Computed values

* LaBi2RuO6 (R3, No. 146): DFT (LDA) density of states within about 0.2 eV of the Fermi level 0.525 states/eV per atom, spin polarisation near the Fermi level -90.90 %, largest spin moment on one atom 0.739 μB
* Pt2Ge (P6_3/mmc, No. 194), pressure: 4.5 GPa: DFT-r2SCAN density of states within about 0.2 eV of the Fermi level 0.452 states/eV per atom
* chromium diselenide, atomically thin sheet: DFT-r2SCAN density of states within about 0.2 eV of the Fermi level 0.593 states/eV per atom, spin polarisation near the Fermi level 73.65 %, largest spin moment on one atom 2.649 μB
* Pb2SnNbO6 (P4/mmm, No. 123): DFT-PBEsol density of states within about 0.2 eV of the Fermi level 0.352 states/eV per atom
* NbWO5 (Amm2): DFT (LDA) (remark: doubtful: this method may have relaxed the cell to another structure than the given one) density of states within about 0.2 eV of the Fermi level 0.345 states/eV per atom
* Si5C3Ge2 (Imm2): DFT-r2SCAN (remark: doubtful: it relaxed to a cell whose proportions differ from the given one's by over 8%) density of states within about 0.2 eV of the Fermi level 0.098 states/eV per atom
* CsCl-type MgAu: WC density of states within about 0.2 eV of the Fermi level 0.271 states/eV per atom, mean Fermi velocity 13.05 10⁵ m/s, Drude plasma energy (mean over directions) 8.834 eV, resistivity times mean free path, ρλ (mean over directions) 8.733 10⁻¹⁶ Ω m²
* TiNb2TaC4 (P2/m, No. 10), under biaxial strain of +1.6% in the (010) plane, other dimensions fixed: DFT-PBE density of states within about 0.2 eV of the Fermi level 0.358 states/eV per atom, energy relative to the unstrained cell 11.59 meV/atom, mean in-plane stress, positive in tension 10.70 GPa
* Ag2AuSn (P3m1, No. 156): DFT (LDA) density of states within about 0.2 eV of the Fermi level 0.302 states/eV per atom, mean Fermi velocity 11.13 10⁵ m/s
* Mo3SiC4 (P-43m): DFT-r2SCAN density of states within about 0.2 eV of the Fermi level 0.623 states/eV per atom
* platinum monoboride (P6_3/mmc, No. 194): r2SCAN+rVV10 density of states within about 0.2 eV of the Fermi level 0.368 states/eV per atom, mean Fermi velocity 6.259 10⁵ m/s
* Fe3Co2Ni (P-3m1, No. 164): optB86b-vdW density of states within about 0.2 eV of the Fermi level 1.229 states/eV per atom, spin polarisation near the Fermi level -77.43 %, largest spin moment on one atom 2.653 μB